- zinc blende BP in F-43m, No. 216, substitutional nickel impurity at the boron site: DD-RSH-CAM (remark: this method missed its lab check on levels) emission width at 300 K (electron capture at charge 0) 0.25 eV
- wurtzite CdS, substitutional carbon impurity at the sulfur site: DD-RSH-CAM emission width at 300 K (hole capture at charge -1) 0.42 eV
- bixbyite Dy2O3, substitutional fluorine impurity at the oxygen site: DD-RSH-CAM (remark: a lower state may be missing; this method missed its lab check on levels) emission width at 300 K (hole capture at charge 0) 0.68 eV
- 2H-WS2 in P63/mmc, No. 194, substitutional silicon impurity at the sulfur site: DD-RSH-CAM (remark: may be too deep) emission width at 300 K (hole capture at charge -2) 0.21 eV
- HfSiO4 in I41/amd, No. 141, substitutional indium impurity at the hafnium site: DD-RSH-CAM (remark: a lower state may be missing; a charge may not be stable; this method missed its lab check on levels) emission width at 300 K (electron capture at charge 0) 0.85 eV
- cubic AlP, chromium at an interstitial site: DD-RSH-CAM (remark: a lower state may be missing; this method missed its lab check on levels) emission width at 300 K (electron capture at charge +2) 0.29 eV
- yttrium aluminum garnet (Y3Al5O12), zinc at an interstitial site: DD-RSH-CAM (remark: a lower state may be missing; a charge may not be stable; this method missed its lab check on levels) emission width at 300 K (hole capture at charge +1) 0.89 eV
- ordered In0.75Al0.25As in P-43m, No. 215, substitutional germanium impurity at the arsenic site, ordered phase of the alloy: DD-RSH-CAM (remark: not converged with the cell's size; this method missed its lab check on levels) emission width at 300 K (electron capture at charge 0) 0.26 eV
- zinc blende ZnSe in F-43m, No. 216, substitutional titanium impurity at the zinc site: HSE06 (remark: this method missed its lab check on levels) emission width at 300 K (hole capture at charge 0) 0.30 eV
- 2H-MoS2, substitutional carbon impurity at the molybdenum site: HSE06 emission width at 300 K (electron capture at charge 0) 0.16 eV
- zircon (ZrSiO4), tungsten at an interstitial site: DD-RSH-CAM (remark: a lower state may be missing; this method missed its lab check on levels) emission width at 300 K (hole capture at charge +2) 0.69 eV
- YAl3N4 in Cm, No. 8, substitutional titanium impurity at the aluminum site, ordered-alloy cell, site 2a, N coordination number 4, mean interatomic distance to these N atoms 1.95 Å: HSE06 (remark: this method missed its lab check on levels) emission width at 300 K (hole capture at charge 0) 0.64 eV
- 2H-WSe2, substitutional chromium impurity at the tungsten site: DD-RSH-CAM (remark: this method missed its lab check on levels) emission width at 300 K (hole capture at charge -1) 0.16 eV
- zinc blende GaAs in F-43m, No. 216, substitutional lead impurity at the gallium site: DD-RSH-CAM (remark: a charge may not be stable; this method missed its lab check on levels) emission width at 300 K (hole capture at charge 0) 0.23 eV
- tetragonal PbTiO3 in P4mm, No. 99, cobalt at an interstitial site: DD-RSH-CAM (remark: a lower state may be missing; this method missed its lab check on levels) emission width at 300 K (hole capture at charge +1) 0.70 eV
- sinoite (Si2ON2), substitutional tantalum impurity at the silicon site: DD-RSH-CAM (remark: this method missed its lab check on levels) emission width at 300 K (hole capture at charge 0) 0.78 eV
- alpha-Al2O3, substitutional rhenium impurity at the aluminum site: HSE06 emission width at 300 K (hole capture at charge 0) 0.76 eV
- wurtzite GaN, substitutional silver impurity at the gallium site: HSE06 emission width at 300 K (electron capture at charge -1) 0.43 eV
- BN in F-43m, No. 216, substitutional tantalum impurity at the boron site: DD-RSH-CAM emission width at 300 K (electron capture at charge +2) 0.61 eV
- rutile MgF2 in P42/mnm, S on F's site: DD-RSH-CAM (remark: this method missed its lab check on levels) emission width at 300 K (hole capture at charge -1) 0.88 eV
- 2H-MoTe2, carbon at an interstitial site: DD-RSH-CAM (remark: a lower state may be missing; a charge may not be stable; this method missed its lab check on levels) emission width at 300 K (electron capture at charge +1) 0.32 eV
- ZnInGaO4 in R3m, No. 160, substitutional lithium impurity at the gallium site: DD-RSH-CAM emission width at 300 K (electron capture at charge 0) 0.71 eV
- periclase (MgO), substitutional sodium impurity at the magnesium site: HSE06 (remark: not checked against measurements) emission width at 300 K (electron capture at charge 0) 0.64 eV
- HfZrO4 in P21, Ti on Hf's site, an ordered alloy: HSE06 (remark: this method missed its lab check on levels) emission width at 300 K (hole capture at charge -1) 0.68 eV
- anatase (TiO2), ruthenium at an interstitial site: HSE06 (remark: a lower state may be missing; the guest may have taken a host atom's site; this method missed its lab check on levels) emission width at 300 K (electron capture at charge +5) 0.64 eV
- monoclinic HfO2, substitutional rhenium impurity at the hafnium site: DD-RSH-CAM emission width at 300 K (electron capture at charge +1) 0.88 eV
- cubic diamond (C), substitutional beryllium dopant: DD-RSH-CAM emission width at 300 K (electron capture at charge -1) 0.48 eV
- rutile SnO2, substitutional palladium impurity at the tin site: HSE06 emission width at 300 K (electron capture at charge +1) 0.60 eV
- cubic GaP, substitutional chromium impurity at the gallium site: HSE06 (remark: this method missed its lab check on levels) emission width at 300 K (electron capture at charge 0) 0.24 eV
- zinc blende AlAs, substitutional carbon impurity at the aluminum site: DD-RSH-CAM (remark: this method missed its lab check on levels) emission width at 300 K (hole capture at charge 0) 0.27 eV
- zinc blende Ge0.5Si0.5, substitutional lanthanum impurity at the silicon site: HSE06 (remark: not converged with the cell's size; a charge may not be stable; not checked against measurements) emission width at 300 K (electron capture at charge 0) 0.28 eV
- CuAu-ordered Ga0.5Al0.5As in P-4m2, No. 115, substitutional germanium impurity at the aluminum site, ordered phase of the alloy: DD-RSH-CAM (remark: a lower state may be missing; a charge may not be stable; this method missed its lab check on levels) emission width at 300 K (hole capture at charge 0) 0.25 eV